[LDA] Ge3Si2C [Imm2], -1.5% uniaxial strain along [001]: density of electronic states g(E) within roughly 0.2 eV on either side of the Fermi level = 0.063 states/eV per atom, strain energy = 1.547 meV per atom, tension-positive uniaxial stress = -1.930 GPa
[PBE] MoAs [P63/mmc]: density of electronic states g(E) within roughly 0.2 eV on either side of the Fermi level = 0.508 states/eV per atom, avg. Fermi velocity vF = 5.238 10⁵ m/s
[r2SCAN] WMoIrCoCu4 [Amm2], -1% biaxial strain in the (001) plane: density of electronic states g(E) within roughly 0.2 eV on either side of the Fermi level = 0.904 states/eV per atom, strain energy = 2.552 meV per atom, half-trace of the in-plane stress tensor (compression negative) = -2.886 GPa
[PBE] WVSi2 [Pmc21]: density of electronic states g(E) within roughly 0.2 eV on either side of the Fermi level = 0.589 states/eV per atom, near-EF spin polarization = -15.11 %, largest local spin magnetic moment μ_spin = 0.569 μ_B
[LDA] TiN [Fm-3m], on the lattice of TiC: density of electronic states g(E) within roughly 0.2 eV on either side of the Fermi level = 0.421 states/eV per atom, avg. Fermi velocity vF = 7.068 10⁵ m/s, G_Hill = 181.7 GPa, polycrystalline Young's modulus (Hill) = 438.4 GPa, C11 = 518.9 GPa, C12 = 114.1 GPa; vs expt.: unstrained TiN (Fm-3m): shear modulus 176.2 GPa, Young's modulus 450 GPa (298 K); unstrained TiN (cubic, Fm-3m): C11 625 GPa, C12 165 GPa
[LDA] GeSSe [P-3m1]: density of electronic states g(E) within roughly 0.2 eV on either side of the Fermi level = 0.221 states/eV per atom, G_Hill = 21.62 GPa, polycrystalline Young's modulus (Hill) = 55.53 GPa, C11 = 135.6 GPa, C12 = 54.45 GPa, C13 = 19.32 GPa
[LDA] HfTe2 [P-3m1]: density of electronic states g(E) within roughly 0.2 eV on either side of the Fermi level = 0.311 states/eV per atom, avg. Fermi velocity vF = 5.563 10⁵ m/s
[PBE] Ta3NbC3Si [Immm]: density of electronic states g(E) within roughly 0.2 eV on either side of the Fermi level = 0.449 states/eV per atom
[PBEsol] Fe5Mn [P-3m1] (remark: doubtful): density of electronic states g(E) within roughly 0.2 eV on either side of the Fermi level = 1.539 states/eV per atom, near-EF spin polarization = 8.79 %, largest local spin magnetic moment μ_spin = 1.260 μ_B
[PBEsol] ordered TiSi0.5Ge0.5 [P-6m2], -1.6% biaxial strain in the (0001) plane (remark: doubtful): density of electronic states g(E) within roughly 0.2 eV on either side of the Fermi level = 0.587 states/eV per atom
[PBE] Ti3Ni5 [Im-3m]: density of electronic states g(E) within roughly 0.2 eV on either side of the Fermi level = 1.161 states/eV per atom
[r2SCAN+rVV10] CdCu2 [I4/mmm]: density of electronic states g(E) within roughly 0.2 eV on either side of the Fermi level = 0.274 states/eV per atom, avg. Fermi velocity vF = 11.54 10⁵ m/s
[rev-vdW-DF2] β-Hg: density of electronic states g(E) within roughly 0.2 eV on either side of the Fermi level = 0.204 states/eV per atom, avg. Fermi velocity vF = 10.63 10⁵ m/s
[r2SCAN] Na2F3 [R-3c]: density of electronic states g(E) within roughly 0.2 eV on either side of the Fermi level = 1.825 states/eV per atom
[PBE] Sr2FeNiO6 [P4/mmm], +2.25% shear strain between [001] and [100]: density of electronic states g(E) within roughly 0.2 eV on either side of the Fermi level = 0.611 states/eV per atom, largest local spin magnetic moment μ_spin = 2.674 μ_B, strain energy = 1.606 meV per atom, τ = 2.031 GPa
[PBEsol] Ga2NSb [R3m]: density of electronic states g(E) within roughly 0.2 eV on either side of the Fermi level = 0.399 states/eV per atom, avg. Fermi velocity vF = 5.978 10⁵ m/s
[LDA] GeSi6C [Pm], +2.4% uniaxial strain along [010]: density of electronic states g(E) within roughly 0.2 eV on either side of the Fermi level = 0.081 states/eV per atom
[AM05] PdNiGe [P3m1], -1.6% biaxial strain in the (0001) plane: density of electronic states g(E) within roughly 0.2 eV on either side of the Fermi level = 0.450 states/eV per atom
[PBEsol] HfSTe, 2D slab, +0.5% biaxial strain in its plane (remark: doubtful): density of electronic states g(E) within roughly 0.2 eV on either side of the Fermi level = 0.210 states/eV per atom
[PBE] L12 LuGa3: density of electronic states g(E) within roughly 0.2 eV on either side of the Fermi level = 0.381 states/eV per atom, avg. Fermi velocity vF = 8.024 10⁵ m/s, direction-averaged Drude plasma frequency = 7.250 eV, ⟨ρλ⟩ (orientational average) = 9.169 10⁻¹⁶ Ω m²
[WC] Mg4Bi2Se [P4/mmm]: density of electronic states g(E) within roughly 0.2 eV on either side of the Fermi level = 0.375 states/eV per atom
[PBEsol] B2 TaRu: density of electronic states g(E) within roughly 0.2 eV on either side of the Fermi level = 1.493 states/eV per atom, avg. Fermi velocity vF = 3.483 10⁵ m/s
[r2SCAN] Pt2Fe3 [I4/mmm]: density of electronic states g(E) within roughly 0.2 eV on either side of the Fermi level = 0.685 states/eV per atom, near-EF spin polarization = -63.49 %, largest local spin magnetic moment μ_spin = 3.090 μ_B
[PBEsol] W4BSe [I-4m2], on the lattice of W4BS: density of electronic states g(E) within roughly 0.2 eV on either side of the Fermi level = 0.778 states/eV per atom
[r2SCAN] NbZr2TiSi4 [Pm]: density of electronic states g(E) within roughly 0.2 eV on either side of the Fermi level = 0.421 states/eV per atom
[PBE] MgFeO3 [R-3], +1.5% biaxial strain in the (0001) plane: density of electronic states g(E) within roughly 0.2 eV on either side of the Fermi level = 0.598 states/eV per atom, near-EF spin polarization = -100 %, largest local spin magnetic moment μ_spin = 1.711 μ_B, strain energy = 4.507 meV per atom, half-trace of the in-plane stress tensor (compression negative) = 5.081 GPa
[PBE] RbGaCuAs2 [P-4m2], at 6 GPa (remark: doubtful): density of electronic states g(E) within roughly 0.2 eV on either side of the Fermi level = 0.202 states/eV per atom
[r2SCAN] SnPbZrNbO6 [P4mm], at 5 GPa (remark: doubtful): density of electronic states g(E) within roughly 0.2 eV on either side of the Fermi level = 0.151 states/eV per atom
[TPSS] ordered Zr0.25Ti0.75Si [Pmm2]: density of electronic states g(E) within roughly 0.2 eV on either side of the Fermi level = 0.483 states/eV per atom
[PBEsol] ordered In0.875Ga0.125 [Cmmm]: density of electronic states g(E) within roughly 0.2 eV on either side of the Fermi level = 0.457 states/eV per atom
[WC] Cu6GaSn [Pmm2], +1.6% biaxial strain in the (001) plane (remark: doubtful: the k-mesh, or the interpolation on it, may be too coarse): density of electronic states g(E) within roughly 0.2 eV on either side of the Fermi level = 0.300 states/eV per atom
[PBE] RuO2 [P42/mnm]: density of electronic states g(E) within roughly 0.2 eV on either side of the Fermi level = 0.585 states/eV per atom, G_Hill = 99.02 GPa, polycrystalline Young's modulus (Hill) = 263.2 GPa, C11 = 294.1 GPa, C12 = 237.9 GPa, C13 = 189.4 GPa